Calculated properties

Formula	Space group	Theory	States at the Fermi level [per eV per atom]
LaGa3	P63/mmc	r2SCAN	0.30
Y₄PdSi₃	Pmm2	r2SCAN	0.52
SrCa14La	P4/mmm	r2SCAN	0.98
MgPd₅Ga	P4/mmm	r2SCAN	0.43
FeO(O₂)(SO₄)	P1̄	r2SCAN+rVV10	0.28
RuIrPd₂	R3m	r2SCAN	1.19
TiMo	Cmmm	r2SCAN	1.13
V12Al3Sb	Pmmm	r2SCAN	1.22